Computed values

- CdPbS2 in Pmn2_1, P = 1 GPa: DFT (r2SCAN) lowest ω_opt(Γ) (< 0 if imaginary) 10.37 cm^-1
- Se2Te4W3 in P-6m2: DFT (LDA) V/N 23.3 Å³ per atom
- BeCdTe3Zn in Cc: DFT (r2SCAN) enthalpy of formation -0.51 eV per atom
- Sr2CaAl in P4/mmm: hybrid DFT (HSE06) theoretical electronic band gap 0.00 eV
- Cd4S2SeTe in I-42m: DFT (PBEsol) hole eff. mass (directional harmonic avg.) 0.182 m_0, modulus of rigidity (Hill average) 15.67 GPa, VRH-averaged elastic modulus E 42.78 GPa, second-order elastic constant C11 65.61 GPa, second-order elastic constant C12 47.07 GPa
- cubic cadmium sulfide in F-43m, +2% [001] uniaxial strain, lateral dimensions fixed: PET-OMAD-S (machine-learned potential) E(ε) − E(0) 2.265 meV/atom, σ (uniaxial, tension positive) 1.444 GPa
- InKSe2 in P-3m1: rev-vdW-DF2 Debye temperature derived from elastic moduli 230.9 K
- CoFe2 in Cmmm: DFT (r2SCAN) enthalpy of formation -0.17 eV per atom
- sodium gallate (NaGaO2) in R-3m, (0001) in-plane biaxial strain of +3%: DFT (r2SCAN) static dielectric constant 12.1
- AuClCs4I2 in P2/m: DFT (r2SCAN) mean I–neighbor distance (6 nearest neighbors) 3.850 Å
- AlB2-type niobium diboride: hybrid DFT (HSE06) (remark: doubtful: it includes the strain energy of another functional's geometry) enthalpy of formation -0.81 eV per atom [observed: formation enthalpy = -251.2 kJ/mol, or -0.8678 eV/atom (298 K)]
- Mg3Zr2 in R-3m, +1% biaxial strain in the (0001) plane: EAM (force field) V/N 22.9 Å³ per atom